rutile GeO2 (P42/mnm), +2% uniaxial strain along [001] / GW (G₀W₀@HSE06) / calculated band gap: 4.5 eV [experimental value: unstrained GeO2 (rutile, P42/mnm): band gap = 4.68 eV]
SrPtAl2 (R-3m) / r2SCAN+SOC / calculated band gap: 0.0 eV